Computed values

Calculations on ZrMnP2S [Pbcm, No. 57] with r2SCAN+rVV10 yield a density ρ of 4.63 g cm⁻³, an E_compound − E_competing phases of 231 meV per atom, a crystal binding energy relative to isolated atoms of 4.83 eV per atom and a Fermi-level density of states of 0.20 per eV per atom.
Calculations on Y2RuO6 [P212121, No. 19] with r2SCAN yield a density ρ of 5.40 g cm⁻³, an E_compound − E_competing phases of 39 meV per atom and a crystal binding energy relative to isolated atoms of 6.10 eV per atom.
With r2SCAN, we obtain for Ca2La3RuPb3 [P63/mcm, No. 193] a density ρ of 7.28 g cm⁻³, an E_compound − E_competing phases of 45 meV per atom, a crystal binding energy relative to isolated atoms of 4.07 eV per atom and a Fermi-level density of states of 0.54 per eV per atom.
Calculations on BaNiAlSi2 [P3m1, No. 156] with r2SCAN yield a density ρ of 4.42 g cm⁻³, an E_compound − E_competing phases of 182 meV per atom, a crystal binding energy relative to isolated atoms of 4.29 eV per atom and a Fermi-level density of states of 0.61 per eV per atom.
With r2SCAN+U, we obtain for Ba3Mn2IrO9 [R-3m, No. 166] a density ρ of 7.07 g cm⁻³ and an E_compound − E_competing phases of 25 meV per atom.
With r2SCAN, we obtain for CuSi3 [R-3m, No. 166] a density ρ of 3.45 g cm⁻³, an E_compound − E_competing phases of 184 meV per atom, a crystal binding energy relative to isolated atoms of 4.32 eV per atom and a Fermi-level density of states of 0.18 per eV per atom.
Calculations on NiW2O6 [Pbcn] with r2SCAN+U yield a density ρ of 8.74 g cm⁻³ and an E_compound − E_competing phases of 41 meV per atom.
Calculations on HfNi4As4 [P21/m, No. 11] with r2SCAN+rVV10 yield a density ρ of 9.05 g cm⁻³, an E_compound − E_competing phases of 118 meV per atom, a crystal binding energy relative to isolated atoms of 4.69 eV per atom and a Fermi-level density of states of 0.46 per eV per atom.
With r2SCAN+rVV10, we obtain for Y2NiSnSe6 [P21/c, No. 14] a density ρ of 5.98 g cm⁻³, an E_compound − E_competing phases of 73 meV per atom and a crystal binding energy relative to isolated atoms of 4.56 eV per atom.
With r2SCAN, we obtain for SrMgIn2O5 [P21/m, No. 11] a density ρ of 6.02 g cm⁻³, an E_compound − E_competing phases of 85 meV per atom and a crystal binding energy relative to isolated atoms of 4.82 eV per atom.
With r2SCAN+rVV10, we obtain for Co3In2P4 [I4/mmm, No. 139] a density ρ of 6.81 g cm⁻³, an E_compound − E_competing phases of 342 meV per atom, a crystal binding energy relative to isolated atoms of 3.92 eV per atom and a Fermi-level density of states of 0.43 per eV per atom.
With r2SCAN, we obtain for FePd6AlB [P4/n, No. 85] a density ρ of 9.66 g cm⁻³, an E_compound − E_competing phases of 51 meV per atom, a crystal binding energy relative to isolated atoms of 4.72 eV per atom and a Fermi-level density of states of 0.35 per eV per atom.